Calculated properties

At the transition-state theory on PBEsol with r²SCAN+rVV10's prefactor level, a single ruthenium adatom on copper (100) subjected to 3% in-plane biaxial compression (remark: not checked against measurements) shows a rate per path of hopping in the easiest direction (25 °C) of 0.032 s⁻¹, a rate per path of hopping in the easiest direction (100 °C) of 21 s⁻¹, a rate per path of hopping in the easiest direction (250 °C) of 36000 s⁻¹ and a rate per path of hopping in the easiest direction (400 °C) of 2.2e+06 s⁻¹.
At the transition-state theory on r²SCAN+rVV10 level, a single W adatom on one layer of pseudomorphic Ag on Ru(0001) (remark: not checked against measurements; the adatom is metastable, as it's lower once it enters or rearranges the surface; the added element's arrangement is assumed; only a scale, as the barrier is under 3 kT) shows a rate per path of hopping in the easiest direction (25 °C) of 3.9e+11 s⁻¹, a rate per path of hopping in the easiest direction (100 °C) of 4.7e+11 s⁻¹, a rate per path of hopping in the easiest direction (250 °C) of 5.9e+11 s⁻¹ and a rate per path of hopping in the easiest direction (400 °C) of 6.7e+11 s⁻¹.
At the transition-state theory on PBEsol with r²SCAN+rVV10's prefactor level, a single iridium adatom on molybdenum (110) subjected to 1.5% in-plane biaxial compression (remark: not checked against measurements) shows a rate per path of hopping in the easiest direction (25 °C) of 0.012 s⁻¹, a rate per path of hopping in the easiest direction (100 °C) of 8.2 s⁻¹, a rate per path of hopping in the easiest direction (250 °C) of 13000 s⁻¹ and a rate per path of hopping in the easiest direction (400 °C) of 810000 s⁻¹.
According to transition-state theory on RPBE with r²SCAN+rVV10's prefactor, a single Nb atom adsorbed on a two-monolayer pseudomorphic Nb film on W(110) (remark: not checked against measurements; functionals disagree on its spin; the added element's arrangement is assumed) has a rate per path of hopping in the easiest direction (25 °C) of 2.2e+09 s⁻¹, a rate per path of hopping in the easiest direction (100 °C) of 8.3e+09 s⁻¹ and a rate per path of hopping in the easiest direction (250 °C) of 3.8e+10 s⁻¹.